formula; space group; system; functional; remark; result
H-terminated Si0.5Ge0.5(100)-(2×1) with one H per dimer atom; -; reaction Si-H* + InMe3 → Si-InMe2* + CH4 (ligand exchange on a hydrogen-ended surface), lateral cell area of 1.22 nm²; ωB97M-V//r2SCAN+rVV10 with a CCSD(T) cluster correction; "not checked against measurements; one random arrangement of the alloy"; "barrier height referenced to the adsorbed state 1.32 eV; apparent barrier referenced to separated reactants 0.72 eV; reverse reaction barrier relative to the adsorbed product state 2.13 eV; overall reaction barrier, maximum energy rise from any state to a subsequent state, including product desorption 1.32 eV"
bare Cu(110); -; ordered monolayer of the amine C6H7N (R-NH2 → RNH2*, R = phenyl), 3.72 molecules per nm², 1 per cell; r2SCAN+rVV10 on rev-vdW-DF2 geometries; not checked against measurements; surface work function prior to functionalisation 4.55 eV
hexagonal WC (tungsten carbide); #187; freestanding (0001) thin film (t = 0.71 nm), 5-atomic-layer slab, W termination on both surfaces, ordered H overlayer adsorbed on the upper one at a coverage of 6.8 atoms/nm², 300 K, current ∥ [1-100]; PBEsol + non-self-consistent spin-orbit coupling on rescaled r2SCAN geometries; not checked against measurements; "ballistic Landauer conductance per unit width at μ − EF = -0.2 eV 5.98 G₀/nm; ballistic Landauer conductance per unit width at μ − EF = -0.1 eV 6.20 G₀/nm; ballistic Landauer conductance per unit width at μ − EF = +0.1 eV 5.97 G₀/nm; ballistic Landauer conductance per unit width at μ − EF = +0.2 eV 5.91 G₀/nm"
(110) face of In0.5Ga0.5As with no preadsorbed species; -; "etch step *Ga + *AsH2 + HCl(g) → *Ga-Cl + AsH3(g) (HCl turning AsH2 into AsH3, with its Cl going to Ga; once the site has reacted with 2 HCl), 1.46 nm² slab model"; HSE06-D3(BJ)//r2SCAN+rVV10; "not checked against measurements; a better way to the gas may need less; includes a rearrangement after desorption; the alloy is an ordered stand-in"; energy required to desorb the volatile reaction product -0.26 eV
reaction Pt(CH3)2(CO)2* → Pt(CH3)2(CO)* + CO* on Si-terminated PtSi(011) (axes b < a < c) precovered with 15.8 Si per nm²; -; lateral cell area: 1.58 nm²; harmonic transition-state theory on optB88-vdW//rev-vdW-DF2; "the same calculation in rev-vdW-DF2 missed its lab check on clean surfaces' barriers; the surface itself rearranges; the search may have missed a lower arrangement of the layer; may be too fast, as any rise to the separated fragments isn't counted"; "base-10 logarithm of the forward reaction rate constant in s⁻¹ at 200 °C 8.9; base-10 logarithm of the forward reaction rate constant in s⁻¹ at 300 °C 9.8; base-10 logarithm of the forward reaction rate constant in s⁻¹ at 400 °C 10.4; base-10 logarithm of the reactive sticking coefficient at 300 °C 0.0"
the reaction HCOOH* → HCOO* + H* on Ir(211) precovered with 12.8 F per nm²; -; 1.09 nm² cell; r2SCAN+rVV10//rev-vdW-DF2; not checked against measurements; ΔE of reaction with adsorbates at infinite separation 0.33 eV
magnesium-doped InAlP2 (P-4m2) containing 6.8×10²⁰ cm⁻³ of substitutional Mg_In (6.25% of that sublattice); -; long-range-ordered alloy, regularly spaced neutral dopants, constrained to the pristine r2SCAN cell, no SO coupling; TASK on r2SCAN geometries; the same calculation in HSE06 missed its lab check; "m_opt (pristine host, rigid-band model, equal hole density) 0.646 m_e; unscreened intraband plasma energy ħω_p of the dopant-free host with the Fermi level rigidly shifted to the same hole density 1.21 eV"
the gas-phase dissociative electron attachment e⁻ + Co(CO)(NO)(NMe3) → Co(CO)(NO)⁻ + NMe3; -; -; ωB97M-V//ωB97X-D3(BJ); "not checked against measurements; spin-contaminated"; Eth (thermochemical, 0 K) -0.26 eV
regular Zn atom (as a self-trapping site) near the interface of amorphous Al2O3 on amorphous InGaZn4O7; -; a-InGaZn4O7 side, 3.5 Å from interface 2, site with 4 O nearest neighbors; HISS; "one site in one model; shallow levels aren't counted"; thermodynamically stable charge state for all Fermi levels in the gap of amorphous InGaZn4O7 0.00 e
transition state of the gas-phase reaction RuCp2 + Si(OCH3)(OSiH3)3 → Ru(CH3O)Cp + Si(OSiH3)3(cyclo[CHCHCHCHCH]); -; "singlet path, step 1 of 2; second reactant: a molecular model of a methoxy group; surface modeled: silica"; ωB97X-D3(BJ); another of the model's groups binds in the highest saddle, which may lie too low; "r_Ru–C (bond cleaved in the reaction) 2.13 Å; Mayer bond order of the reaction's scissile Ru–C bond 1.49; r_Si–O (bond cleaved in the reaction) 1.73 Å; Mayer bond order of the reaction's scissile Si–O bond 0.78; d(Ru–O) for the bond formed by the reaction 2.14 Å; Mayer bond index of the Ru-O bond that the reaction creates 0.20"
amorphous In-Zn mixed oxide with a molar In-to-Zn ratio of 1:5; -; "O atom (bonded to 1 In and 3 Zn; 3.83 Å from the defect) at an O vacancy holding two H (charge +2; as one H on metal and a hydroxyl; the missing O was bonded to 4 Zn; nearest metals Zn at 1.9 Å, Zn at 2.0 Å, Zn at 2.2 Å, Zn at 2.4 Å and Zn at 2.7 Å)"; LAK on r2SCAN geometries; "such values missed their lab check; a learned potential made the glass"; ¹⁷O quadrupole coupling constant (C_Q) 2.49 MHz
aqueous cleavage of the Si-N bond of Si(NHSiH3)2(OH)-NHSiH3 (a cluster model of silicon nitride) by H2O2 with its O-O bond intact; -; associative attack at 1 molar etchant, with 3 more water molecules included explicitly; LC-ωPBE-D3(BJ)/SMD//B3LYP-D4; "this method missed its lab check; the change with temperature is unreliable; ωB97M-V's Si-N barriers are far below those from measured etch rates"; log10 of the Eyring rate constant per bond (s⁻¹) at 80 °C and 1 M etchant -3.2
C_O-H complex near the a-SiO2/a-InGaZnO4 interface; -; depth in a-InGaZnO4 = 2.5 Å, relative to interface 2; HISS; "one site in one model; a metastable level in HSE06; includes a wider rearrangement of the stack; an unsure charge correction; the same calculation in HSE06 missed its lab check"; thermodynamic transition level ε(+4/+3) relative to the valence band maximum of amorphous InGaZnO4 2.05 eV
[Zr(OH)4(H2O)2](aq) + C6H13NO4 ⇌ [Zr(C6H10NO4)(OH)(H2O)2](aq) + 3 H2O; -; ligand, in any protonation state: bicinate; r2SCAN-D4/SMD//B3LYP-D4 with no outer waters; not checked against measurements, and ωB97M-V/SMD's mean absolute error on binding constants is 9.3 log units; common logarithm of the reaction equilibrium constant at 25 °C 7.0
an As vacancy near the interface of pseudomorphic In0.5Ga0.5P on GaAs(001); -; 2.1 Å into the GaAs from interface 1, at a site bonded to 4 Ga; DFT (r2SCAN); "one site in one model; the defect moves or rebonds away from this site; includes a wider rearrangement of the stack; not converged with the cell's size; the same calculation in HSE06 missed its lab check"; Hubbard U of the defect level, U_eff, with q = -2 as the middle charge state -0.30 eV
second intermediate in the aqueous cleavage of the Zr-O bond of ZrF3-OSi(OH)3 (a cluster model of a silicate of Zr) by H3PO4; -; "3 further explicit waters, etchant at 1 mol/L, a path on which the metal first binds the new group; at this point: with the bond whole and a new group other than water on the metal"; B3LYP-D4/C-PCM; -; Zr–O distance to the leaving group 2.317 Å
reaction Cu(CH3N(CH2)CH2CH(CH3)O)(dmap)* → Cu(dmap)* + CH3N(CH2)CH2CH(CH3)O* on Al/Cu-terminated θ-CuAl2(101); -; dmap: 1-dimethylamino-2-propoxide; harmonic transition-state theory on optB88-vdW//rev-vdW-DF2; "the same calculation in rev-vdW-DF2 missed its lab check on barriers; the surface itself rearranges; no saddle was found on the path"; log10 of the reverse rate coefficient in s⁻¹ per surface site at 300 °C, for unit coverages of the reacting species 3.5
MoSSe bilayer undergoing AbA BcB → AbA CaC interlayer sliding, layers Se-Mo-S (lower) and S-Mo-Se (upper) counted from the bottom; -; with +4% biaxial strain applied, stacking notation starts at the bottom, capitals mark anions; r2SCAN+rVV10; not checked against measurements; "lattice constant set equal to that of the correspondingly strained monolayer 3.365 Å; magnitude of the dipole-induced potential step across an isolated MoSSe layer on this lattice 0.704 V; change in the electrostatic potential step (top vacuum minus bottom vacuum) 150.8 mV; switchable P_2D (half the absolute change in vertical dipole per area) 0.667 pC/m; interlayer cohesive energy 20.84 meV Å⁻²; sliding barrier ΔE 18.15 meV per unit cell"
amorphous In-Zn mixed oxide with a molar In-to-Zn ratio of 1:2; -; "O atom (neighbours Zn at 1.92 Å (which has 3 O), Zn at 1.96 Å (4 O), Zn at 2.03 Å (4 O), Zn at 2.06 Å (5 O); 2.75 Å from the defect) at an O vacancy (charge +2; the missing O was bonded to 1 In and 3 Zn; nearest metals In at 2.3 Å, Zn at 2.4 Å, Zn at 2.5 Å, Zn at 2.7 Å and Zn at 3.3 Å), broadening = 1 eV, energy calibrated to expt. ZnO peak"; r2SCAN with half a core hole; "not checked against measurements; a learned potential made the glass"; "O K-edge absorption cross section at the 1st of 3 peaks 1.07 Mb; O K-edge absorption cross section at the 2nd of 3 peaks 1.07 Mb; photoabsorption cross-section σ at the 3rd of 3 O K-edge peaks 0.73 Mb"
polar o-Hf0.5Zr0.5O2 with 3.12% of the cations replaced by Ba and 1.56% of the O sites left vacant as compensation; -; (001) layer, -2% biaxial strain, one quasi-random Zr16Hf15BaO63 structure, lowest polarization-inversion path found with no constraint on the path, 32 formula units; r2SCAN+rVV10; -; "volume per cation at the transition state 33.00 Å^3; calculated band-gap energy (at the transition state) 4.41 eV"
adsorbate-free cubic-phase TaN(100) with structural distortion; -; F atom (bonded to Ta of the surface) of reacted CF (split into C (on N and Ta) and F (on Ta)), surface concentration Γ = 0.65 nm⁻²; r2SCAN+rVV10; "the thin slab distorts; the surface is metastable, as it has a lower form; other products may be lower"; "F(adsorbate)-Ta(surface) bond distance 1.91 Å; height relative to the topmost heavy atom of the surface before adsorption 1.4 Å"
zinc-blende ZnS; #216; (Ag_{Zn}–Cl_{S}) defect complex, charge-state-specific ground-state geometry; DD-r2SCAN; not checked against measurements; "relaxation volume in charge state 0 12.2 Å^3; formation energy sensitivity to equibiaxial tensile strain in the (001) plane for the defect with charge 0, ∂E_form/∂ε -49 meV/%; rate of change of the formation energy with uniaxial-stress tensile strain along [110], q = 0, lowest value over orientations -30 meV/%; strain sensitivity of the defect formation energy under [110] uniaxial tensile stress, signed maximum over orientations (q = 0) -20 meV/%"
reaction TiCpCl3* + SiH3* → TiCpCl2* + SiH3Cl* on Si-terminated C49-TiSi2(021) (axes a < c < b); -; -; RPBE//rev-vdW-DF2; "an adsorbed state has a lower form, perhaps behind a barrier; a lower minimum lies just before the saddle; only an estimate, as no saddle converged"; activation energy relative to the separately adsorbed reactants 1.30 eV
clean Si0.75Ge0.25(001)-2×1, strained to the lattice of Si (−1.0%); -; reaction Te (adatom) + Si (top layer) → Te (top layer) + Si (adatom) (an adatom's exchange into the top layer), 2.36 nm² cell; RPBE//r2SCAN+rVV10; "not checked against measurements; a bare dimer is flat rather than buckled in some state; one random arrangement of the alloy"; reaction energy (negative = exothermic) 0.85 eV
a-InGaZnO (In:Ga:Zn = 5:1:6); -; O atom (bonded to 2 In and 2 Zn at 2.09 to 2.26 Å), undefected host, quenched structure no. 5; LAK on r2SCAN geometries; "such values missed their lab check; a learned potential made the glass"; ¹⁷O quadrupole coupling constant (C_Q) 4.41 MHz
cubic ZnS:Al (F-43m) with Al_Zn on 3.12% of Zn sites, 8.0×10²⁰ cm⁻³; -; without spin-orbit coupling, periodic arrangement of neutral dopant atoms, undoped bulk r2SCAN cell dimensions; HSE06 on r2SCAN geometries; this method missed its lab check; "increase in the optical gap ΔEg,opt (undoped host, rigid bands, equal electron density) 1.133 eV; electron effective mass from the plasma frequency (undoped host, rigid bands, same n) 0.428 m_e; unscreened plasma frequency ħω_p (rigid-band model of the undoped host, same electron density) 1.60 eV"
Ru substituting for Ni at the Σ7 (321)[-111] symmetric tilt grain boundary in CsCl-type NiAl; -; 3.26 solute atoms per nm²; LAK + Landauer transport; "the same calculation in r2SCAN missed its lab check on pure metals' clean boundaries; may not be converged"; "solute contribution to the specific grain boundary resistance 0.222 fΩ m²; RA product 1.01 fΩ m²; ⟨R⟩, average electron reflection probability 51.4 %; area-normalised Landauer conductance, G/A 0.5073 ×10¹⁵ S/m²"
amorphous indium gallium zinc oxide (In:Ga:Zn = 2:1:3 in atomic ratio) with interstitial hydrogen; -; 162-atom model no. 1; HISS + transition-state theory with r2SCAN prefactors; "a learned potential made the glass; the activation energy is too high, to judge by measurements"; "base-10 logarithm of the defect diffusivity in cm²/s at 100 °C in the +1 charge state -20.8; base-10 logarithm of the defect diffusivity in cm²/s at 200 °C in the +1 charge state -16.7; base-10 logarithm of the defect diffusivity in cm²/s at 300 °C in the +1 charge state -14.0"
polar o-ZrO2 with 6.25% of the cations replaced by Tm and 1.56% of the O sites left vacant as compensation; -; relaxed lattice parameters and positions (zero stress), one Zr30Tm2O63 SQS, no configurational averaging; r2SCAN+rVV10; not checked against measurements; "unit-cell edge length a 5.278 Å; b 5.074 Å; c lattice parameter 5.108 Å"
a-InGaZnO (In:Ga:Zn = 1:2:1); -; "O atom (bonded to 2 Ga and 1 Zn; 3.19 Å from the defect) at an O vacancy (charge +2; the missing O was bonded to 2 Ga and 1 Zn; nearest metals Ga at 1.9 Å, Zn at 2.3 Å, Ga at 2.6 Å, Zn at 3.2 Å and Zn at 3.2 Å)"; DFT (r2SCAN); "not checked against measurements; a learned potential made the glass; without the cell's charged background, about 0.2 eV higher per unit of positive charge; with the core hole its sign may differ"; "initial-state O 1s binding energy relative to the average for oxygen in the defect-free film 0.33 eV; initial-state O 1s core-level binding energy shift relative to the same atom in the defect-free structure 0.00 eV"
HfSiO4; I41/amd; B on Si's site next to F on O's site, charge -1, spin 1/2, about Cs symmetry, nucleus: B with 3 O at 1.44 to 1.46 Å, part of the defect and with the most spin; PBEsol on HSE06 geometries; "this charge is never the stable one; the sign means little, as η is near 1"; nuclear quadrupole coupling constant of ¹¹B -0.56 MHz
zinc-blende InP; F-43m; C on P's site next to a vacancy of P, charge +1, spin 1/2, about Cs symmetry, nucleus: P with 4 In at 2.54 to 2.59 Å, 2.54 Å from the atom with the most spin, mean of 2 alike; hybrid DFT (HSE06); "this charge is never the stable one; the isotropic part lacks core polarization"; "isotropic hfcc a(³¹P) 24.6 MHz; anisotropic part of the ³¹P hyperfine tensor, (A∥ − a_iso)/2 8.52 MHz"